Calculated properties

crystal; space group; theory; remark; electron effective mass [electron masses]
MgCuP; P63mc; LDA; doubtful; 0.32
RbBaAs; F-43m; MGGAC; doubtful; 0.28
orthorhombic GaB4As4Sb; Imm2, #44; HISS; -; 0.30
rhombohedral Sr3Sb2O8; R-3m, #166; vdW-DF2; -; 0.36
tetragonal InScAg2S4; I-4, #82; r²SCAN+rVV10; -; 0.38
rhombohedral AlB4N3P2; R3m, #160; r²SCAN; -; 0.42
orthorhombic ordered Hg0.25Zn0.75S0.5Se0.5; Cmm2, #35; r²SCAN-L; -; 0.11
monoclinic Ge6S2Te3Se; Cm, #8; HSE06; doubtful: it relaxed to a cell whose proportions differ from the given one's by over 8%; 0.21
cubic lutetium niobate (LuNbO4); F-43m, #216; PBEsol; -; 1.07
tetragonal KCsSe; P4/nmm, #129; r²SCAN; -; 0.29
tetragonal ordered BeGe0.5Si0.5P2; I-4, #82; SG4; -; 0.31
triclinic HgAg2Br2I2; P1, #1; AM05; -; 0.26
monoclinic Bi4O2S2TeSe; Cm, #8; HSE06+D3(BJ); -; 0.23
KLi2Sb; R-3m; TASK; -; 0.32
monoclinic MnPbBr2I2; C2/m, #12; HSE06+D3(BJ); -; 0.51
K2ScBO4; I-4; optPBE-vdW; -; 0.50
Zr2SSe3; P-1; rVV10; doubtful; 0.41
Al3As2Sb; Imm2; SCAN+rVV10; -; 0.32
tetragonal CuRb2KO2; I4/mmm, #139; SOGGA; -; 1.34
triclinic SnZnLi2S3Se; P1, #1; HSE06; -; 0.35
tetragonal Sr2SH2; I4/mmm, #139; r²SCAN; -; 0.50
rhombohedral ZnPb6STe6; R3m, #160; r²SCAN; -; 0.20
SnCdS2; C2; r²SCAN; doubtful: it relaxed to a cell whose proportions differ from the given one's by over 8%; 0.37
rhombohedral In2Mg2O5; R3m, #160; r²SCAN; -; 0.28